At the r2SCAN on RPBE geometries level, P on Co's site at the basal ⟨a⟩ edge dislocation in Co [P63/mmc] (Burgers vector 1/3⟨11-20⟩, line along ⟨1-100⟩, glide plane (0001), one defect per 8.7 Å of line) (remark: this method missed its lab check in other metals; this method wrongly puts fcc cobalt below hcp) shows a defect–dislocation interaction energy, with attraction counted as positive of 0.16 eV.
According to LAK on r2SCAN geometries, an O atom (bonded to 2 Ga and 1 Zn; 2.46 Å from the defect) at interstitial H (charge -1; as H on metal; nearest metals Zn at 1.6 Å, Ga at 1.7 Å, Zn at 3.0 Å, Ga at 3.2 Å and In at 3.3 Å) in amorphous InGaZnO4 (cooled at 3 K/ps) (remark: such values missed their lab check; a learned potential made the glass; usually not the lowest form at this charge) has a ¹⁷O quadrupole coupling constant (C_Q) of -4.15 MHz.
According to r2SCAN with half a core hole, an O atom (neighbours In at 2.10 Å (which has 5 O), In at 2.12 Å (5 O), In at 2.30 Å (6 O), In at 2.31 Å (5 O); 2.43 Å from the defect) at an O vacancy (charge 0; the missing O was bonded to 4 In; nearest metals In at 1.9 Å, In at 2.3 Å, In at 2.5 Å, In at 2.7 Å and Zn at 3.1 Å) in non-crystalline In-Zn oxide of metal composition In:Zn = 5:1 (broadening of 1 eV, energy axis shifted so the ZnO peak matches experiment) (remark: not checked against measurements; a learned potential made the glass; it may ionize in a larger cell) has an O K-edge absorption cross section at the 1st of 3 peaks of 1.05 Mb, a X-ray absorption cross-section σ at the 2nd of 3 O K-edge peaks of 0.90 Mb and a photoabsorption cross-section σ at the 3rd of 3 O K-edge peaks of 0.78 Mb.
At the LC-ωPBE-D3(BJ)/SMD//B3LYP-D4 level, the breaking of the Ga-N bond in a cluster model of GaN, GaF2(H2O)-NHGa(OH)2(H2O), on reaction with OH⁻ in the aqueous phase (hydrolysis in 1 M etchant with 3 extra explicit solvent waters) (remark: this method missed its lab check; includes the metal's uptake of water; the metal may hold too few waters; forms with a further bridge, which can be much lower, were left out) shows a ΔG(separated reactants → reactant complex) at 25 °C of -47.9 kJ mol⁻¹, a transition-state Gibbs energy with respect to the separated reactants (Ga–N scission, 25 °C) of 5.2 kJ mol⁻¹ and a Gibbs free energy of the product complex relative to the separated reactants at 25 °C of -62.8 kJ mol⁻¹.
According to HSE06 at r2SCAN's lattice, a nitrogen-on-aluminum antisite in wurtzite aluminum nitride (Cs-symmetric defect, net charge +3) has a mean N–N distance (defect N to 3 neighbours) of 1.355 angstrom.
At the r2SCAN level, an In atom (with a share of the trapped electrons; neighbours O at 2.06, 2.18 and 2.20 Å; nearest metal In at 2.79 Å; 2.01 Å from the defect) at an O vacancy (charge 0; the missing O was bonded to 4 In; nearest metals In at 2.0 Å, In at 2.1 Å, In at 2.5 Å, In at 2.7 Å and Ga at 3.4 Å) in amorphous mixed oxide of indium, gallium and zinc in the atomic proportions 4:1:1 (remark: a learned potential made the glass) shows a number of s electrons gained within the atom's sphere on introducing the defect of 0.17.
According to r2SCAN on r2SCAN+rVV10 geometries, a surface Ga atom (bonded to 4 O, and to 2 O of the adsorbate; 1.9 Å below the adsorbate-free surface's top heavy atom) beside the adsorbed product of the step OH* + HCOOH → O2CH* + H2O on OH-covered β-Ga2O3(010) (terminal hydroxyl density 5.8 nm⁻², bridging hydroxyl density 5.8 nm⁻²) (areal coverage of 0.73 per square nanometer) (remark: the product may have lower forms) has a ground-state Bader charge of Ga of 1.98 e and a net Bader charge of the core-ionized gallium atom, core-hole charge included of 2.38 e.
According to HSE06, an oxygen vacancy complexed with substitutional titanium on the magnesium site in rocksalt magnesia (charge +1, spin 1/2, about C2v symmetry, nucleus: Ti with 5 O at 2.01 to 2.13 Å, part of the defect and with the most spin) (remark: transition-metal guests' couplings missed their lab check; the orbital term is left out, and may be large) has a dipolar hyperfine constant T for ⁴⁷Ti (A∥ = a_iso + 2T) of 16.8 MHz.
At the PBE0-D3(BJ) on r2SCAN+rVV10 geometries level, the reaction Ge-S + HCl → Ge-Cl + H-S of one molecule with one Ge-S bond in amorphous GeS2 network (for one 2.35 Å Ge–S bond chosen for its low-energy transition state, attacked Ge coordinated by 2 S, leaving S by 2 Ge, Ge–S–Ge angle 83°) (remark: barely checked against measurements; a learned potential made the glass; probably about 0.2 eV too low, to judge by coupled cluster on molecules; next to no barrier is left with zero-point energy; the attacked bond doesn't fully break) shows a transition-state energy above the molecule's lowest state beside the bond of 0.11 eV.
At the r2SCAN with HSE06 band edges level, substitutional zirconium on the silicon site in orthorhombic silicon carbodiimide nitride [Aea2] (remark: a further charge may be stable) shows an upper limit of the stable charge-state range of 0.00 e.
At the r2SCAN+rVV10 level, polar orthorhombic (Pca21) HfO2 with Sn on 6.25% of the cation sites (clamped to the polar phase's (111) plane at 0% biaxial strain, in its own lowest orientation, one quasi-random Hf30Sn2O64 cell) (remark: not checked against measurements) shows a short lattice constant of the pseudocubic cell of 5.013 angstrom, an intermediate pseudo-cubic cell parameter of 5.043 angstrom and a longest pseudocubic axis of 5.237 angstrom.
According to DD-PBE0 on r2SCAN geometries, an extra Ir atom in amorphous SrTiO3 (charge +2, Fermi level at mid-gap, mean over cells' lowest sites) (remark: not checked against measurements; a learned potential made the glass) has an insertion energy relative to an isolated Ir atom of -4.46 eV.